Q: What does r²SCAN+rVV10 with HSE06 band edges give for I41/amd Sn(110) on F-43m ZnS(110) (remark: this method failed a lab check: a barrier's change between two metals on one substrate)?
A: The electron barrier height is 1.71 eV and the hole barrier height is 1.69 eV.

Task: estimate the r²SCAN+rVV10 with HSE06 band edges result for an Au(111)/AlPO₄(0001) Schottky contact (remark: this method failed a lab check: a barrier's change between two metals on one substrate).
Answer: electron barrier height 3.97 eV and hole barrier height 3.87 eV

Q: What does r²SCAN+rVV10 with HSE06 band edges give for P6/mmm YSi2(10-10) on Pmc21 InGaN2(100) [wurtzite (11-20)] (remark: this method failed a lab check: a barrier's change between two metals on one substrate)?
A: The electron barrier height is -0.223 eV and the hole barrier height is 1.82 eV.

Task: estimate the r²SCAN+rVV10 with HSE06 band edges result for a Ru(10-10)/SrBi₂Ta₂O₉(110) Schottky contact (remark: this method failed a lab check: a barrier's change between two metals on one substrate).
Answer: electron barrier height 0.598 eV and hole barrier height 3.14 eV

Task: estimate the r²SCAN+rVV10 with HSE06 band edges result for a Zr₃Te(110)/NaCl(100) Schottky contact (remark: this method failed a lab check: a barrier's change between two metals on one substrate).
Answer: electron barrier height 1.34 eV and hole barrier height 5.34 eV

Task: estimate the r²SCAN+rVV10 with HSE06 band edges result for Pnma Pd3B(001) on Pmc21 AlGaN2(100) [wurtzite (11-20)], fit 3 (remark: this method failed a lab check: a barrier's change between two metals on one substrate).
Answer: electron barrier height 2.14 eV and hole barrier height 2.25 eV

Q: What does r²SCAN with HSE06 band edges give for ZrGe/Si(100)?
A: The electron barrier height is 0.324 eV and the hole barrier height is 0.795 eV.

Q: What does r²SCAN+rVV10 with HSE06 band edges give for Cr(110) bonded to corundum-structured Al₂O₃(01−12)?
A: The electron barrier height is 3.76 eV.

Task: estimate the r²SCAN+rVV10 with HSE06 band edges result for an Al(110)/AlGa₃N₄(010) [wurtzite (11-20)] Schottky contact (remark: this method failed a lab check: a barrier's change between two metals on one substrate).
Answer: electron barrier height 1.25 eV and hole barrier height 2.49 eV

Task: estimate the r²SCAN with HSE06 band edges result for Ca/BP(110) (remark: this method failed a lab check: a barrier's change between two contacts on one III–V crystal; this method failed a lab check: a barrier's change between two nitrides or other such compounds on Si or Ge).
Answer: electron barrier height 1.29 eV and hole barrier height 0.653 eV

Q: What does r²SCAN+rVV10 with HSE06 band edges give for a Pd₄Se(100)/ScF₃(110) Schottky contact (remark: this method failed a lab check: a barrier's change between two metals on one substrate)?
A: The electron barrier height is 2.74 eV and the hole barrier height is 6.05 eV.

Task: estimate the r²SCAN+rVV10 with HSE06 band edges result for a HfN(100)/MgTe(10-10) Schottky contact (remark: this method failed a lab check: a barrier's change between two metals on one substrate).
Answer: electron barrier height 0.813 eV and hole barrier height 2.30 eV

Task: estimate the r²SCAN+rVV10 with HSE06 band edges result for a Ti(0001)/NiO(100) Schottky contact (remark: this method failed a lab check: a barrier's change between two metals on one substrate).
Answer: electron barrier height 1.96 eV and hole barrier height 2.66 eV

Task: estimate the r²SCAN+rVV10 with HSE06 band edges result for a Mo₂N(001)/monoclinic Ga₂O₃(100) Schottky contact (remark: this method failed a lab check: a barrier's change between two metals on one substrate).
Answer: electron barrier height -0.0497 eV and hole barrier height 4.22 eV

Task: estimate the r²SCAN+rVV10 with HSE06 band edges result for a TiAl(110)/Li₃Sb(111) Schottky contact (remark: this method failed a lab check: a barrier's change between two metals on one substrate).
Answer: electron barrier height 0.568 eV and hole barrier height 0.461 eV

Task: estimate the r²SCAN+rVV10 with HSE06 band edges result for the Pb(100)/1L MoS₂ junction (remark: this method failed a lab check: a barrier's change between two contacts, against spectra).
Answer: electron barrier height 0.315 eV and hole barrier height 1.76 eV

Task: estimate the r²SCAN+rVV10 with HSE06 band edges result for Im-3m Fe(100) on F-43m ZnTe(100), fit 2 (remark: this method failed a lab check: a barrier's change between two metals on one substrate).
Answer: electron barrier height 1.42 eV and hole barrier height 0.610 eV

Q: What does r²SCAN with hybrid band edges give for the a-PScO₄/GaN interface (remark: a learned potential made the glass; this method failed a lab check: barrier for electrons)?
A: The CBO (barrier for electrons) is 3.43 eV.

Task: estimate the r²SCAN+rVV10 with HSE06 band edges result for Pm-3m PrB6(111) on P-3m1 MgBr2(0001) (remark: this method failed a lab check: a barrier's change between two metals on one substrate; 4f levels left out).
Answer: electron barrier height 1.29 eV and hole barrier height 4.17 eV

Q: What does r²SCAN+rVV10 with HSE06 band edges give for P63/mmc TaS2(0001) on Pm-3m ScF3(110) (remark: this method failed a lab check: a barrier's change between two metals on one substrate)?
A: The electron barrier height is 2.91 eV and the hole barrier height is 5.88 eV.

Q: What does r²SCAN+rVV10 with HSE06 band edges give for I4/mmm Pt2Si(112) on P42/mnm SnO2(100) (remark: this method failed a lab check: a barrier's change between two metals on one substrate)?
A: The electron barrier height is 0.0365 eV and the hole barrier height is 2.82 eV.

Task: estimate the r²SCAN+rVV10 with HSE06 band edges result for Ni(001) bonded to Al-terminated LiAlO₂(101).
Answer: electron barrier height 3.24 eV

Task: estimate the r²SCAN+rVV10 with HSE06 band edges result for a Gd₂BiO₂(101)/BeS(110) Schottky contact (remark: this method failed a lab check: a barrier's change between two metals on one substrate; 4f levels left out).
Answer: electron barrier height 0.748 eV and hole barrier height 3.33 eV

Q: What does r²SCAN+rVV10 with HSE06 band edges give for a MgCu₂(100)/SnO₂(100) Schottky contact (remark: this method failed a lab check: a barrier's change between two metals on one substrate)?
A: The electron barrier height is -0.387 eV and the hole barrier height is 3.24 eV.